AM05 run on Hf3NbC4 in #166 finished: electronic DOS in a window of about ±0.4 eV centered on the Fermi energy = 0.231 states/eV per atom
DFT-r2SCAN run on Zr2SiGe in P21/m, (010) surface, 5.8 Å film finished: electronic DOS in a window of about ±0.2 eV centered on the Fermi energy = 0.349 states/eV per atom